Formula & Space group & System & Method & CBM depth below vacuum [eV] \\
\hline
NbSe2Cl2 & P-1 & sheet, 2 layers & r2SCAN+D3(BJ) & 4.13 \\
strontium manganese fluoride SrMn$_2$F$_6$ & P-31m & (10-11)-oriented surface, thickness t = 10.5 Å & r2SCAN+rVV10 & 2.42 \\